Q: What does LAK on r²SCAN geometries give for an O atom (bonded to 1 In, 2 Ga and 1 Zn; 2.73 Å from the defect) at an O vacancy holding two H (charge 0; as two H on metals; the missing O was bonded to 2 In, 1 Ga and 1 Zn; nearest metals Ga at 1.7 Å, Zn at 2.0 Å, In at 2.2 Å, In at 2.6 Å and Zn at 3.3 Å) in non-crystalline InGaZnO4 formed by cooling at 3 kelvin per picosecond (remark: such values missed their lab check; a learned potential made the glass; the sign means little, as η is near 1)?
A: The oxygen-17 quadrupolar coupling C_Q is -2.25 MHz.

Q: What does LAK on r²SCAN geometries give for an O atom (bonded to 1 In, 1 Ga and 1 Zn; 3.08 Å from the defect) at an O vacancy (charge 0; the missing O was bonded to 1 In, 1 Ga and 2 Zn; nearest metals Ga at 1.6 Å, In at 1.7 Å, Zn at 2.4 Å, Zn at 2.5 Å and Zn at 3.5 Å) in amorphous multicomponent oxide with In, Ga and Zn cations in a mole ratio of 4:1:1 (remark: such values missed their lab check; a learned potential made the glass)?
A: The oxygen-17 quadrupolar coupling C_Q is -3.44 MHz.

Q: What does DFT (r2SCAN) give for an O atom (bonded to 1 Ga and 2 Zn; 3.82 Å from the defect) at an O vacancy holding one H (charge +1; as H on metal; the missing O was bonded to 1 In, 1 Ga and 2 Zn; nearest metals Ga at 1.7 Å, Zn at 2.1 Å, Zn at 2.3 Å, In at 2.8 Å and Ga at 3.5 Å) in amorphous multicomponent oxide with In, Ga and Zn cations in a mole ratio of 1:3:2 (remark: such values missed their lab check; a learned potential made the glass)?
A: The oxygen-17 quadrupolar coupling C_Q is 5.01 MHz and the η (EFG) is 0.18.

Q: What does DFT (r2SCAN) give for an O atom (bonded to 2 Ga; 1.63 Å from the defect) at interstitial H (charge +1; as a hydroxyl; nearest metals Ga at 2.4 Å, Ga at 2.4 Å, Ga at 2.7 Å, Ga at 2.7 Å and Ga at 2.7 Å) in a-Ga2O3 (remark: such values missed their lab check; a learned potential made the glass)?
A: The oxygen-17 quadrupolar coupling C_Q is -5.33 MHz and the η (EFG) is 0.61.